Calculated properties

Calculations on diffusion of W along the (11$\bar{2}$2)[1$\bar{1}$00] symmetric tilt GB in hcp Ru with RPBE (remark: the same calculation in r2SCAN missed its lab check) yield a solute segregation energy from the preferred site in bulk ruthenium (negative for binding) of -0.14 eV.